Calculations on VTa2Si2 [P4/mbm] with PBEsol yield a formation energy of -0.6 eV per atom.
With PET-MAD-S 1.6 (machine-learned potential), we obtain for Ru2CuAl3 [P3m1] a formation energy of -0.1 eV per atom.
Calculations on Ag2ZnPt [P4mm] with PBEsol yield a formation energy of -0.2 eV per atom.
Calculations on In2Mg6N [Fm-3m] with LDA yield a formation energy of -0.4 eV per atom.
Calculations on RaIn2Br6 [R3] with MS1 (remark: doubtful: it includes the strain energy of another functional's geometry) yield a formation energy of -1.3 eV per atom.
With r²SCAN, we obtain for GaRh2B2 [I4/mmm] a formation energy of -0.4 eV per atom.
With MACE-MPA-0 (machine-learned potential), we obtain for AgAlGeS4 [I-4] a formation energy of -0.6 eV per atom.
Calculations on Na2Ga2OSe3 [C2] with BLYP (remark: doubtful: it includes the strain energy of another functional's geometry) yield a formation energy of -1.1 eV per atom.